Calculated properties

| crystal | symmetry | method | remark | result |
|---|---|---|---|---|
| NiHoC<sub>2</sub> | Amm2 | DFT-r2SCAN | - | C<sub>abs</sub>/V of a small sphere in water (400–700 nm) 15 μm²/μm³; C<sub>abs</sub>/V of a small sphere in water (700–1350 nm) 7.3 μm²/μm³ |
| monoclinic Ca2NiPaO6 | C2/m | r²SCAN+U | - | average volume of calcium atoms by Bader partitioning 12.2 Å^3; average volume of nickel atoms by Bader partitioning 8.0 Å^3; average volume of protactinium atoms by Bader partitioning 15.3 Å^3; average volume of oxygen atoms by Bader partitioning 13.5 Å^3 |
| W<sub>2</sub>V<sub>3</sub>Ti | P-3m1 | DFT-r2SCAN | - | R(450 nm) 57 %; R(550 nm) 61 %; R(633 nm) 60 %; R(650 nm) 61 % |
| InBa<sub>4</sub>O<sub>2</sub> | Ima2 | r²SCAN+rVV10 | - | average volume of barium atoms by Bader partitioning 30.1 Å^3; average volume of indium atoms by Bader partitioning 65.9 Å^3; average volume of oxygen atoms by Bader partitioning 16.3 Å^3 |
| AlRbP<sub>2</sub>O<sub>7</sub> | P-1 | DFT-r2SCAN | - | distance between the nearest phosphorus and oxygen atoms 1.50 Å; distance between the nearest aluminum and oxygen atoms 1.88 Å; distance between the nearest rubidium and oxygen atoms 2.83 Å |
| MnLiNaTe<sub>2</sub> | P3m1 | r²SCAN+rVV10 | - | volume per atom 27 Å³ per atom |
| Ni<sub>4</sub>TiP<sub>2</sub> | P4<sub>2</sub>/mnm | DFT-r2SCAN | - | Ni quadrupolar coupling constant C<sub>Q</sub> (absolute value) 10.9 MHz; highest zero-field quadrupole resonance frequency of the Ni nuclei 5.71 MHz; V<sub>zz</sub> at the P nucleus -0.63 ×10²¹ V/m²; quadrupole asymmetry parameter for phosphorus 0.98 |
| GeSbP | Pm | DFT-HSE06 | - | calculated energy band gap 0.5 eV |
| SnAu<sub>4</sub>Ag | C2/m | DFT-r2SCAN | - | C<sub>abs</sub>/V of a small sphere in water (400–700 nm) 21 μm²/μm³; C<sub>abs</sub>/V of a small sphere in water (700–1350 nm) 2.3 μm²/μm³ |
| AgNi<sub>2</sub>Mg<sub>6</sub> | Immm | DFT-r2SCAN | - | nearest-neighbour Ni–Ni distance 2.28 Å; distance between the nearest magnesium and nickel atoms 2.56 Å; distance between the nearest magnesium and silver atoms 2.82 Å |
| GaYBaS<sub>4</sub> | P2<sub>1</sub>/m | r²SCAN+rVV10 | - | hole mass along the b-axis 0.33 mₑ; hole effective mass along a direction 8° from [101] 3.8 mₑ; hole effective mass along a direction 8° from [10−1] 5.2 mₑ |
| sodium tetraiodoindate (NaInI<sub>4</sub>) | P2<sub>1</sub>/c | r²SCAN+rVV10 shifted to the HSE06 gap | - | index of refraction along b at a wavelength of 589 nm 2.07; n (λ = 589 nm, E at 35° to a) 2.08; refractive index (589 nm, 37° from c) 2.13 |
| Ru<sub>4</sub>Nb<sub>3</sub>Ti | P4/mmm | DFT-r2SCAN | - | V<sub>zz</sub> at the Ti nucleus -0.29 ×10²¹ V/m²; quadrupole asymmetry parameter for titanium 0.00; Ti quadrupolar coupling constant C<sub>Q</sub> (absolute value) 1.73 MHz; highest zero-field quadrupole resonance frequency of the Ti nuclei 0.371 MHz |
| MnSr<sub>2</sub>As<sub>2</sub> | Ibam | r²SCAN+rVV10 | - | elastic modulus c<sub>11</sub> 71.5 GPa; elastic modulus c<sub>12</sub> 41.8 GPa; elastic modulus c<sub>13</sub> 31.7 GPa; elastic modulus c<sub>22</sub> 89.9 GPa; elastic modulus c<sub>23</sub> 22.2 GPa; elastic modulus c<sub>33</sub> 97.0 GPa |
| C<sub>22</sub>H<sub>28</sub>Br<sub>2</sub>N<sub>4</sub>O<sub>2</sub>PdS<sub>2</sub> | P-1 | r²SCAN+rVV10 | - | average N Bader charge -1.31 e; average H Bader charge 0.11 e; average Pd Bader charge 0.42 e; average C Bader charge 0.22 e; average O Bader charge -1.21 e; average S Bader charge 0.10 e |
| Rb2ZnO2 | Ibam | DFT-r2SCAN | - | c-axis electron effective mass 0.33 mₑ; a-axis electron effective mass 0.34 mₑ; effective electron mass in the b direction 0.39 mₑ |
| norrishite (K<sub>0.5</sub>Li<sub>0.5</sub>MnSi<sub>2</sub>O<sub>6</sub>) | - | r²SCAN+U | - | V<sub>zz</sub> at the K nucleus 0.74 ×10²¹ V/m²; quadrupole asymmetry parameter for potassium 0.65; K quadrupolar coupling constant C<sub>Q</sub> (absolute value) 1.08 MHz; highest zero-field quadrupole resonance frequency of the K nuclei 0.579 MHz; V<sub>zz</sub> at the Li nucleus 0.055 ×10²¹ V/m²; quadrupole asymmetry parameter for lithium 0.39 |
| NiBiSb | Pmn21 | DFT-r2SCAN | - | width of the photon-energy range with hyperbolic dispersion 0.00 eV; mean interband ε″ (800–2500 nm) 37 |
| Tl<sub>3</sub>Al<sub>2</sub>P<sub>3</sub>O<sub>12</sub> | Pnma | DFT-r2SCAN | - | m<sub>e</sub>* (DOS) 1.6 mₑ; N<sub>C</sub> (300 K) 5.1e+19 cm⁻³; splitting between the lowest and second-lowest conduction bands 0.00 eV; hole effective mass 4.8 mₑ; hole density-of-states effective mass 9.0 mₑ; effective density of states at the valence band edge at 300 K 6.8e+20 cm⁻³ |
| Fe<sub>2</sub>PS<sub>3</sub> | Pm | DFT-r2SCAN | - | net magnetic moment μ 0.0 μB/atom |
| vanadium(V) fluoride (VF<sub>5</sub>) | Pnma | r²SCAN+rVV10 | - | V<sub>zz</sub> at the V nucleus -7.05 ×10²¹ V/m²; quadrupole asymmetry parameter for vanadium 0.57; V quadrupolar coupling constant C<sub>Q</sub> (absolute value) 8.86 MHz; highest zero-field quadrupole resonance frequency of the V nuclei 1.83 MHz |
| C8H10Br2Cl4N6O2Pd | P-1 | r²SCAN+rVV10 | - | elastic modulus c<sub>11</sub> 19.4 GPa; elastic modulus c<sub>12</sub> 10.3 GPa; elastic modulus c<sub>13</sub> 9.9 GPa; elastic modulus c<sub>22</sub> 43.9 GPa; elastic modulus c<sub>23</sub> 15.4 GPa; elastic modulus c<sub>33</sub> 40.9 GPa |
| Sc6FeTe2 | P-62m | DFT-r2SCAN | metallic, and in good metals electrons carry most of the heat | Pugh ratio (K/G) 1.67; longitudinal sound velocity 5.11 km/s; transverse sound velocity 2.95 km/s; average acoustic velocity 3.28 km/s; T<sub>D</sub> 348 K; minimum phonon thermal conductivity 0.78 W/(m K) |
| FeMnCr | I4mm | r²SCAN + spin-orbit coupling | - | magnetic anisotropy energy density -1.74 MJ/m³; E<sub>MAE</sub> -0.14 meV per magnetic atom; spin-only magnetisation 1.08 T |
| Hg5In4Cl4 | C2/m | r²SCAN+rVV10 | - | mean energy of the filled chlorine 3p states measured from the Fermi level -4.56 eV |
| CrInBr<sub>2</sub>F | P4/mmm | r²SCAN+U+rVV10 | - | volume per atom 23 Å³ per atom |
| Ca<sub>2</sub>GeTe<sub>4</sub> | Pnma | r²SCAN+rVV10 | - | effective electron mass in the b direction 0.55 mₑ; c-axis electron effective mass 0.74 mₑ; a-axis electron effective mass 0.84 mₑ |
| SnPbF<sub>6</sub> | R-3 | DFT-r2SCAN | - | 6s orbital population per Pb atom (occupied states) 1.9; centroid of the occupied Pb 6s PDOS (E<sub>VBM</sub> = 0) -3.73 eV; 6p orbital population per Pb atom (occupied states) 0.6; centroid of the occupied Pb 6p PDOS (E<sub>VBM</sub> = 0) -3.18 eV; 5s orbital population per Sn atom (occupied states) 0.5; centroid of the occupied Sn 5s PDOS (E<sub>VBM</sub> = 0) -6.31 eV |
| Ti4CoC2 | Cmcm | DFT-r2SCAN | - | net magnetic moment μ 0.0 μB/atom |
| RbEuAsS3 | P21/c | r²SCAN+rVV10 | - | first-order pressure coefficient of the electronic gap -22.9 meV/GPa; calculated bandgap volume deformation potential α<sub>V</sub> 0.60 eV; calculated volume deformation potential of the minimum direct band gap 0.55 eV; logarithmic volume derivative of the magnetic moment 0.01; bulk modulus B 26.2 GPa |
| Cu2InVSe4 | Ama2 | DFT-r2SCAN | - | first-order pressure coefficient of the electronic gap -47.6 meV/GPa; calculated bandgap volume deformation potential α<sub>V</sub> 0.85 eV; calculated volume deformation potential of the minimum direct band gap 1.47 eV; bulk modulus B 17.9 GPa |
| HNO<sub>3</sub> | P2<sub>1</sub>/c | r²SCAN+rVV10 shifted to the HSE06 gap | - | direct absorption onset at α = 1 μm⁻¹ 6.14 eV; calculated excess of the optical onset over the energy gap 0.19 eV; direct absorption onset at α = 10 μm⁻¹ 6.50 eV; linear absorption coefficient (direct transitions, 589 nm) 0.00 per μm; ideal PCE at 0.5 μm absorber thickness (direct transitions only) 0.0 % |